compound; symmetry; measured; method; theoretical direct band gap [eV]; crystallographic density Dx [g/cm³]; ΔE vs. competing phases [meV per atom]
orthorhombic ZrCs2O3; Cmcm, No. 63; density = 5.2 g/cm³ (orthorhombic, theoretical (X-ray) density); HSE06 hybrid DFT; 5.42; 5.13; -57